Calculated properties

PBE run on Cs4EuMgTe4 [I222, orthorhombic] finished: volume = 49.8 Å³/atom
r²SCAN run on Y2O2Se [P-3m1] finished: density = 5.54 g/cm³, cohesive energy = 6.71 eV/atom
r²SCAN run on Ca3Ni2Ge7 [Cmmm, orthorhombic] finished: density = 5.48 g/cm³, energy above competing phases = 71 meV/atom, cohesive energy = 4.01 eV/atom, states at Fermi level = 0.45 per eV per atom
r2SCAN+rVV10 run on Ti2CO2 MXene finished: shear modulus = 69 GPa, Young's modulus = 170 GPa
r2SCAN+rVV10 run on CaSb [Fm-3m, cubic], NM calculation finished: density = 4.17 g/cm³, cohesive energy = 3.29 eV/atom, states at Fermi level = 1.383 per eV per atom
r²SCAN run on Mg(N3)2 [P2/m, monoclinic] finished: electronic permittivity by r2SCAN = 2.53
r2SCAN+rVV10 run on NaNbSe2 [P63/mmc, hexagonal] finished: density = 5.64 g/cm³, energy above competing phases = -41 meV/atom, cohesive energy = 4.53 eV/atom
r²SCAN run on LiMnAlAs2 [P-4m2, tetragonal] finished: largest atomic moment = 3.92 μB, magnetisation = 0.00 T, lead of parallel spins over the best other order = -255 meV per magnetic atom
PBE run on VIr2 [Immm, orthorhombic] finished: net moment = 0.00 μB/atom
diffusion Monte Carlo on cohesion (with LDA's fixed nodes) run on Mg2C [Fm-3m] finished: cohesive energy by diffusion Monte Carlo = 3.38 eV per atom
LDA against the same mixture run on LaZn2Ga2 [I4/mmm, tetragonal], compare: mixture finished: energy in LDA above the mixture of its competing phases = -21 meV per atom
PBE run on ScPd2Ag [Fm-3m, cubic] finished: energy of formation = -0.62 eV/atom
r²SCAN run on YNb4C5 [R-3m, rhombohedral] finished: density = 7.20 g/cm³, energy above competing phases = 30 meV/atom, cohesive energy = 7.40 eV/atom, states at Fermi level = 0.31 per eV per atom
PBE run on Zr3BSb [Pm-3m, cubic] finished: net moment = 0.00 μB/atom
DD-r2SCANH with spin-orbit coupling run on Si4As2S11 [C2, monoclinic] finished: calculated band gap = 5.21 eV
r²SCAN run on NaMgBO3 [C2/m, monoclinic] finished: calculated band gap = 4.58 eV